Computed values

Y5GeTe5 (space group #12), V_Te⁰ center | r2SCAN+rVV10 | change in net spin moment caused by a single vacancy: 0.00 Bohr magnetons